compound, space group, theory, result
rhombohedral neodymium ferroborate (NdFe3(BO3)4), "R32, no. 155", r²SCAN+U, mass density 4.45 g/cc; energy relative to competing phases 15 meV per atom
trigonal Sc9Ga3O2, "P-3m1, no. 164", r²SCAN, mass density 4.31 g/cc; energy relative to competing phases 23 meV per atom; atomisation energy per atom 4.87 eV/atom; DOS(E_F) 0.51 per eV per atom
orthorhombic barium hafnium sulfide (BaHfS3), "Pnma, no. 62", r²SCAN+rVV10, mass density 5.62 g/cc; energy relative to competing phases -28 meV per atom; atomisation energy per atom 5.79 eV/atom
trigonal Ti3CrAl2, "P-3m1, no. 164", r²SCAN, mass density 4.37 g/cc; energy relative to competing phases 54 meV per atom; atomisation energy per atom 4.40 eV/atom
Hf2N, Pnnm, r²SCAN, mass density 13.41 g/cc; energy relative to competing phases 5 meV per atom; atomisation energy per atom 7.19 eV/atom; DOS(E_F) 0.38 per eV per atom
cubic Sr3AlO, "Pm-3m, no. 221", r²SCAN, mass density 3.67 g/cc; energy relative to competing phases 20 meV per atom; atomisation energy per atom 3.64 eV/atom; DOS(E_F) 0.38 per eV per atom
tetragonal Pb3GeS4, "I4/mmm, no. 139", r²SCAN+rVV10, mass density 6.91 g/cc; energy relative to competing phases 92 meV per atom; atomisation energy per atom 3.71 eV/atom
cubic Sr4SiAs4, "P-43n, no. 218", r²SCAN+rVV10, mass density 4.39 g/cc; energy relative to competing phases -51 meV per atom; atomisation energy per atom 4.00 eV/atom